First-principles data

According to r2SCAN, TiNb3 (space group P4/mmm) has a density of states within about 0.4 eV of the Fermi level of 1.495 states/eV per atom. At the PBEsol level, the point defect In_Si in Zr2Ti2GeSi (space group #99) (1 out of 4) shows a density of states within about 0.4 eV of the Fermi level of 0.876 states/eV per atom. At the PBEsol level, Ti substituting for Ta (site 3 of 3) in Ta3NbC4 (space group R-3m) (5.56% Ti) shows a density of states within about 0.4 eV of the Fermi level of 0.326 states/eV per atom. According to PBEsol, BaNb6AgO9 (space group Pmm2) (middle pair) has a density of states within about 0.4 eV of the Fermi level of 0.312 states/eV per atom and an interaction energy of the pair (negative for attraction) of -0.120 eV.